First-principles data

hexagonal Ti₅Ir₃ (P6₃/mcm, #193) by r²SCAN → n(Ti 3d) per atom summed over filled states 2.9, normalized first moment of the occupied Ti 3d projected density of states about EF -2.05 eV, n(Ir 5d) per atom summed over filled states 8.0, normalized first moment of the occupied Ir 5d projected density of states about EF -3.46 eV